{"formula": "Ge(110) with one H bonded to every outermost Ge atom", "case": "etch step (*Ge)(*GeH)2GeBr + Br2(g) → (*GeH)2GeBr2 + *GeBr (Br2 breaking the Ge-Ge back bond), surface area of 1.36 nm² per cell", "xc": "r²SCAN+rVV10", "length of the new Ge-Br bond in the product (shorter of two) [Å]": 2.36, "length of the new Ge-Br bond in the product (longer of two) [Å]": 2.37}